With r²SCAN, we obtain for Ba2LaNbO6 in C2/m an electron effective mass m* of 0.87 m_0.

Calculations on K3CmSi2O7 in P63/mmc with r2SCAN shifted to the HSE06 gap yield a n(0) of 1.61, an electronic contribution to the dielectric constant of 2.60, a refractive index at a wavelength of 589 nm of 1.63, a long-wavelength birefringence of 0.005, a refractive-index anisotropy at 589 nm of 0.006 and an Abbe value of 59.

With r²SCAN, we obtain for Mo8Mn in I4/mmm a density of states at the Fermi level of 0.65 per eV per atom.

Calculations on Sb2Se3 in P21/c with r2SCAN+rVV10 yield a B/G ratio of 1.41, a compressional wave velocity of 2.62 km/s, a transverse sound velocity of 1.58 km/s, a Debye velocity of 1.75 km/s, a θ_D of 170 K and a minimum phonon thermal conductivity of 0.34 W/m-K. In the lab, Sb2Se3 (phase not stated) shows a Debye temperature of 240 K (80 K).

Calculations on Ti4SnON2 in P-6m2 with r²SCAN yield an incompressibility of 191 GPa.

With r²SCAN, we obtain for ZrFe5 in P6/mmm a resistivity × MFP, worst axis of 14.4 ×10⁻¹⁶ Ω m² and a degree of transport spin polarisation of 24 %.

With r²SCAN, we obtain for La2InGa2 in P4/mbm a real permittivity ε′ at 633 nm of -1.1 and an ε″(633 nm) of 27.

Calculations on La4In3Sn in Pmm2 with r²SCAN yield a saturation magnetic polarisation J_s of 0.071 T and a spin polarization ratio at the Fermi level of 36 %.